Simulation summary

The (100) surface of Sr2MnZrO6 [Fm-3m] (ending in MnZrO4 over O and, on the other side, ending in O over 2 Sr) was studied in r2SCAN+U, where its mean surface energy γ equals 1.29 J m-2 and its average isotropic surface stress (positive = tensile) equals 2.0 N/m.

The (001) surface of Sc3FeSi3 [C2/m] (ending in Sc over Si and, on the other side, ending in ScSi over ScSi) was studied in DFT-r2SCAN, where its mean surface energy γ equals 1.52 J m-2 and its average isotropic surface stress (positive = tensile) equals 1.7 N/m.

Within DFT-r2SCAN, Co5Ga3(0 1 0) surface [Cmmm, orthorhombic] (Co2Ga2 termination above Co3Ga and, on the other side, Co3Ga termination above Co2Ga2) is found to have a mean surface energy γ of 1.82 J m-2 and an average isotropic surface stress (positive = tensile) of 2.7 N/m.

Within DFT-r2SCAN, Nb3VS6(10-10) surface [P6322, hexagonal] (Nb2S4 termination above Nb2VS4 and, on the other side, Nb2VS4 termination above Nb2VS4) is found to have a mean surface energy γ of 1.66 J m-2 and an average isotropic surface stress (positive = tensile) of 0.0 N/m.